When KNa3TiS4 (P-43m) is calculated with DFT-PBEsol, the static dielectric constant is 9.2. When Mg4O5Zn (C2/m, monoclinic) is calculated with DFT-PBEsol, the static dielectric constant is 12.1. We ran PET-OMat-S+D3(BJ) (machine-learned potential) on Al2InN4Sc (C2/m, monoclinic) and found that its volume is 10.0 Å³ per atom. When TaTiW (Amm2, orthorhombic) is calculated with DFT-PBEsol, the bulk modulus is 204 GPa. We ran DFT-PBEsol on Ta2NbWMo2 (Cmmm) and found that its bulk modulus is 248 GPa. We ran DFT-HSE06 on H6RhSc (R-3m, rhombohedral) and found that its computed smallest direct gap is 1.378 eV. When CdHg3Se5Zn (Imm2, orthorhombic) (pressure: 2 GPa) is calculated with Stillinger-Weber (force field) (remark: without LO-TO splitting), the highest zone-center phonon is 311 cm⁻¹. When CHf2Si (P6_3/mmc, hexagonal) is calculated with DFT-r2SCAN, the density is 10.67 g/cm³, the mean distance to the nearest neighbour is 2.406 Å, the lattice constant a is 3.269 Å, the lattice constant c is 13.36 Å and the mean distance from the Hf site to its 3 nearest neighbours is 2.275 Å. We ran DFT-PBEsol on B4V3 (Immm, orthorhombic) (+2% axial strain in the [100] direction) and found that its lowest optical phonon at the zone centre (negative if imaginary) is 250.2 cm⁻¹. We ran DFT-HSE06 on tungsten dioxide (WO2) (Fm-3m, cubic) (+1% (001) biaxial strain) and found that its lowest optical phonon at the zone centre (negative if imaginary) is -144.5 cm⁻¹. When Ba2Cl2MgO2 (C2/m, monoclinic) is calculated with r2SCAN+D3(BJ)-ATM, the hole mass (harmonic mean over directions) is 2.297 m_e. When Ag4CaP2 (Cmmm, orthorhombic) (+1.6% equibiaxial strain in (001), other strain components zero) is calculated with DFT (LDA), the computed band gap is 0.00 eV. When BaSr2Ca3 (P4/mmm) is calculated with r2SCAN+SOC, the volume is 51.2 Å³ per atom. When Al4Mg4Mn3Ru (Immm, orthorhombic) is calculated with DFT-r2SCAN, the density of states within about 0.4 eV of the Fermi level is 0.484 states/eV per atom, the spin polarisation near the Fermi level is -33.41 % and the largest spin moment on one atom is 3.546 μB. When SrZn2PbTeSe3 (Pm) is calculated with DFT-r2SCAN, the lowest optical phonon at the zone centre (negative if imaginary) is 37.98 cm⁻¹. We ran PET-OMat-S (machine-learned potential) on MgCuNi2C (P4/mmm) and found that its volume is 11.4 Å³ per atom.